r2SCAN predicts that MgZn2HgSTe3 (space group Pm) has an electron effective mass m* of 0.11 m_e.
LDA gives Au4Cu3In (space group C2/m) a near-Fermi-level density of states (DOS, window half-width ≈ 0.4 eV) of 0.301 states/eV per atom.
PET-OMAD-S (machine-learned potential) predicts that the Ir_{Te} (q = 0) defect (site 2 of 2) in La₈Ir₃Te₄Se (space group R3̄m) (32-atom host supercell, chemical potentials taken from the elemental phases) has a defect formation energy of 2.7 eV.
PBEsol+DMFT gives the (11-20) surface of RbCrSe2 (space group P-3m1) (7.6 Å film) a long-time d-shell moment in the paramagnet (maximum over sites) of 3.255 Bohr magnetons and a largest instantaneous d-shell magnetic moment of 3.469 Bohr magnetons.
r2SCAN predicts that the Sn_{Pd} (q = 0) defect (next to 1 In, 4 Mn and 3 Sn) in Mn-Pd-In-Sn compound Mn₂Pd₄InSn (space group R3̄m) (32-atom host supercell, chemical potentials taken from the elemental phases) (remark: doubtful: it includes the strain energy of another functional's geometry) has a defect formation energy of 2.8 eV.
r2SCAN+rVV10 predicts that the (0001) surface of Ti-Co compound TiCo₃ (space group P6₃/mmc) (10.3 Å thick film) (remark: doubtful) has a total magnetic moment per atom of 0.7 μB/atom.
SCAN+rVV10 gives BiSb₂As₅Te₆ (space group Pm) (remark: doubtful: it relaxed to a cell whose proportions differ from the given one's by over 8%) a formation enthalpy of 0.0 eV per atom.
SCAN+rVV10 predicts that the scandium molybdenum oxide Sc₃MoO₆ (space group R3̄) has a largest atomic spin magnetic moment of 2.388 Bohr magnetons.
HSE06 predicts that the (101) surface of Sc-Cu-Al compound Sc₃CuAl₂ (space group P4/mmm) (6.1 Å thick film) has a vacuum work function of 3.9 eV.
PBEsol predicts that CdHg2Te3 (space group Cc) has a formation enthalpy of -0.2 eV per atom.
r2SCAN+rVV10 gives the Fe-Pt compound FePt₂ (space group P6̄2m) a total magnetic moment per atom of 1.3 μB/atom.
PBEsol predicts that the iron aluminum boride Fe₃Al₂B₂ (space group Cmmm) has an incompressibility of 204 GPa.
MEAM (force field) gives the (001) surface of Cr-Fe compound Cr₄Fe (space group C2/m) (9.5 Å thick film) a surface energy of 2.4 J/m².
CHGNet 0.3.0 (machine-learned potential) gives the palladium cobalt copper oxide Pd₄Co₃CuO₈ (space group R3̄m) an incompressibility of 160 GPa.
HSE12 predicts that Si₂CGe (space group Cm) has a near-Fermi-level density of states (DOS, window half-width ≈ 0.4 eV) of 0.105 states/eV per atom.
r2SCAN predicts that the Al_{Si} defect in titanium gallium silicide Ti₆GaSi (space group P6̄m2) (substitution level 1/6) has a length of lattice vector a of 5.668 angstrom, a unit-cell parameter c of 4.569 angstrom, an average bond length at the dopant site (12 nearest neighbors) of 2.835 angstrom and a change in cell volume per atom of 0.596 %.
PBEsol predicts that the (010) surface of Nb-Co compound NbCo (space group Pnma) (4.0 Å thick film) has a near-Fermi-level density of states (DOS, window half-width ≈ 0.2 eV) of 1.011 states/eV per atom.
rVV10 predicts that an isolated sheet of Hf₂S₃Te (space group C2/m) (3 monolayers) has a near-Fermi-level density of states (DOS, window half-width ≈ 0.2 eV) of 0.094 states/eV per atom.
r2SCAN+SOC predicts that the (110) surface of Ba-Mg-Au compound Ba₂MgAu (space group P4/mmm) (11.4 Å thick film) has a surface energy of 0.4 J/m².
HSE06 predicts that the V_{F} (q = 0) defect (4-fold site) in calcium fluoride CaF₂ (space group P6̄2m) (54-atom host supercell) has an average displacement of first-nearest-neighbor atoms away from the defect site of -0.006 angstrom and a maximum displacement of a host atom from its unrelaxed position of 0.039 angstrom.
r2SCAN+rVV10+SOC predicts that the Bᵢ (q = 0) defect in zirconium tantalum silicide ZrTaSi (space group P4/nmm) (24-atom host supercell) has a near-Fermi-level density of states (DOS, window half-width ≈ 0.4 eV) of 0.401 states/eV per atom.
HSE06 predicts that Ge substituting for B in SrB2PtO6 (space group R-3) (12.5% Ge) (remark: doubtful: the cells may be in different spin or electronic states, so their differences needn't come from the stated change) has a calculated maximum gap around the Fermi energy of 1.914 eV and a calculated HOMO-LUMO gap of 1.472 eV.
r2SCAN gives the (001) surface of yttrium rhenium silicide YRe₄Si₂ (space group P4₂/mnm) (6.2 Å thick film) a vacuum work function of 4.7 eV.
LDA gives the Na_{Cu} defect in L21 TiCu₂Al (substitution level 1/16) a near-Fermi-level density of states (DOS, window half-width ≈ 0.4 eV) of 0.497 states/eV per atom.